DFT results

r2SCAN gives CoCr2YC (P4/mmm) (remark: doubtful: the cell isn't fully relaxed) an atomic volume of 13.4 Å3/atom.